First-principles data

Task: estimate the DFT-r2SCAN result for H interstitial in amorphous In-Hf-O (In:Hf = 5:1) (charge 0, H coordinated to In at 2.10 Å, nearest-neighbour O of H at 1.89 Å) (remark: a learned potential made the glass).
Answer: Bader charge of H -0.06 e

Q: What does DFT-r2SCAN give for an O vacancy filled by one H in amorphous In-Ga-Zn oxide, In:Ga:Zn atomic ratio 1:2:1 (q = 0, d(H–Zn) = 1.68 Å, d(H–In) = 2.02 Å, d$_{min}$(H···O) = 2.69 Å) (remark: a learned potential made the glass)?
A: The Bader charge of H is -0.44 e.

Q: What does DFT-r2SCAN give for an extra H atom in amorphous Ru70Ta30 (in one cell, at the most stable site, with nearby atoms Ru 1.87, Ru 2.07, Ru 2.08, Ru 2.09, Ta 2.23, Ta 2.68 Å away) (remark: a learned potential made the glass)?
A: The Bader charge of H is -0.26 e, the rough partial volume of H is 1.7 Å³ and the largest displacement of a host atom (one of Ru) is 0.07 Å.

Task: estimate the DFT-r2SCAN result for a H interstitial defect ($\mathrm{H_{i}}$) in niobium disilicide (P6$_2$22, No. 180) (lowest-energy site, H coordinated by 2 Si and 2 Nb).
Answer: Bader charge of H -0.60 e and Bader volume of H 4.2 Å³

Q: What does DFT-r2SCAN give for a H interstitial defect ($\mathrm{H_{i}}$) in N$_3$Ta$_4$ (I4/mmm, No. 139) (most stable position, H coordination: 6 Ta)?
A: The Bader charge of H is -0.67 e and the Bader volume of H is 4.4 Å³.